First-principles data

When TaTiSi in I4/mmm is calculated with vdW-DF-cx, the average DOS within approximately ±0.4 eV of the Fermi level is 0.621 states/eV per atom.

When cubic rubidium radium fluoride (RbRaF6) in Pm-3, No. 200 (+2% uniaxial deformation along [001]) is calculated with PET-MAD-S 1.6 (machine-learned potential), the strain-induced change in total energy is -3.577 meV per atom and the stress along the uniaxial loading direction (positive for tension) is -1.557 GPa.

We ran r2SCAN on hexagonal tantalum molybdenum nitride (Ta2MoN3) in P-62c, No. 190 and found that its average DOS within approximately ±0.4 eV of the Fermi level is 0.362 states/eV per atom.

We ran HSE06 on SnPb4SeTe4 in C2/m (+2% uniaxial strain along [001]) and found that its unit cell dimension a is 15.04 Å, its lattice constant b is 4.506 Å, its length of lattice vector c is 11.33 Å, its ρ_calc is 7.684 g/cc, its average nearest-neighbour interatomic distance is 3.155 Å and its min. Sn–1NN distance is 3.180 Å.